(11-20) GaAuCr₄C₂ surface in P-6m2, 5.7 Å thin film; PBEsol; magnetization M 0.55 μ_B/atom
Cu₂Ti in P6₃/mmc; PBEsol; magnetization M 0.43 μ_B/atom
MgSnCoF6 in P312, (11-20) surface, 5.3 Å film; r2SCAN+rVV10; magnetization M 0.33 μ_B/atom
TlNi3O6 in C2/m, (010) surface, 8.4 Å film; r2SCAN; magnetization M 0.10 μ_B/atom
RhFe₄Ti₅ in P4/mmm; PBEsol; magnetization M 0.03 μ_B/atom
Co3Pt5 in P4/mmm, (110) surface, 5.7 Å film; PBEsol; magnetization M 1.00 μ_B/atom
U3Ru2RhSn3 in P-6; OFR2; magnetization M 0.56 μ_B/atom
Sr2LaFe3O9 in P-3m1; PBEsol; magnetization M 0.64 μ_B/atom
(101) In₂Co surface in I4/mcm, 6.3 Å thin film; HSE06 (remark: doubtful: the cells may differ in a second way, such as a distortion that only some of them made, so their differences needn't come from the stated change); magnetization M 0.55 μ_B/atom
CuGeO3 in C2/m, sheet, 1 layer; EV93 (remark: not the ground state); magnetization M 0.20 μ_B/atom
(110) Al₅CoMn₄ surface in P4/mmm, 7.8 Å thin film; r2SCAN; magnetization M 1.37 μ_B/atom
MnIr₂Te₆, thin film exposing the (010) face, thickness ≈ 8 Å, indices referred to the ordered cell, Rh substituted for the outermost Ir; HSE06; magnetization M 0.41 μ_B/atom
CsNiBr3 in P63/mmc; optPBE-vdW; magnetization M 0.40 μ_B/atom
(100) Fe₂YBSi surface in I4mm, 3.7 Å thin film; HISS; magnetization M 1.18 μ_B/atom
SnVHfS₆ in Cm, freestanding sheet, number of layers: 2; HSE06+D3(BJ); magnetization M 0.11 μ_B/atom
FePd2Cu, (100) film, about 8 Å thick ({110} on the underlying tetragonal axes), with Ni for the outermost Cu; PBEsol; magnetization M 1.05 μ_B/atom
MnSc₂Mg in P4/mmm; HSE06; magnetization M 0.86 μ_B/atom
(100) PdEuKO₃ surface in C2/m, 12.6 Å thin film; HISS; magnetization M 1.00 μ_B/atom
(111) Pd₃Eu surface in Pm-3m, 4.7 Å thin film; HSEsol; magnetization M 1.76 μ_B/atom
MnPtGe in P-6m2, (11-20) surface, 6.4 Å film; HSE06; magnetization M 1.46 μ_B/atom
(11-20) CrRbF₆ surface in R-3, 11.3 Å thin film; rMS-RPBEl; magnetization M 0.12 μ_B/atom
AuAg₅Pd₃Mn₂ in Cm; PBEsol; magnetization M 0.78 μ_B/atom
(110) CrK₃H₆ surface in Fm-3m, 5.9 Å thin film; HSE06; magnetization M 0.30 μ_B/atom
(111) Co₈N surface in Fm-3m, 4.1 Å thin film; PBEsol; magnetization M 1.31 μ_B/atom